DFT results

Compound  Symmetry  System  Theory  Result  observed
Mg2SnSiN4  I-4, #82  -  PBEsol  lattice parameter a 4.711 Å; unit cell dimension c 8.799 Å  -
niobium monoxide (NbO)  Pm-3m, #221  -  PBEsol  lattice parameter a 4.191 Å; crystallographic density D_x 7.369 g/cm^3; nearest-neighbor distance averaged over all atoms 2.096 Å; smallest interatomic separation 2.096 Å  a = 4.211 Å (cubic), density = 7.3 g/cm³ (X-ray)
KTlBr2  P-3m1, #164  -  PBEsol  lattice parameter a 4.523 Å; unit cell dimension c 7.940 Å; crystallographic density D_x 4.761 g/cm^3; nearest-neighbor distance averaged over all atoms 3.272 Å; smallest interatomic separation 3.264 Å  -
sudburyite (PdSb)  P63/mmc  Zn substituting for Pd, 1 in 16  PBEsol  lattice parameter a 4.116 Å; unit cell dimension c 5.522 Å; mean dopant–neighbour distance over the 8 closest atoms 2.765 Å; change in average atomic volume 0.412 %  -
La3In4Cl  I4/mcm, #140  -  PBEsol  lattice parameter a 8.623 Å; unit cell dimension c 11.64 Å; crystallographic density D_x 6.993 g/cm^3; nearest-neighbor distance averaged over all atoms 2.977 Å; mean bond length at the Cl site for 6-fold coordination 3.130 Å  -
CaPbF4  P2_1/m, #11  -  PBEsol  lattice parameter a 6.204 Å; b-axis length 3.762 Å; unit cell dimension c 7.274 Å; crystallographic density D_x 6.340 g/cm^3; nearest-neighbor distance averaged over all atoms 2.328 Å; β (conventional cell) 94.06 deg  -
HfIrSi2  Pmn21  -  PBE  lattice parameter a 4.037 Å; b-axis length 5.771 Å; unit cell dimension c 5.285 Å; crystallographic density D_x 11.51 g/cm^3; nearest-neighbor distance averaged over all atoms 2.550 Å; smallest interatomic separation 2.471 Å  -
3C-SiC  F-43m  -  LDA  lattice parameter a 4.335 Å  a = 4.35 Å (fcc)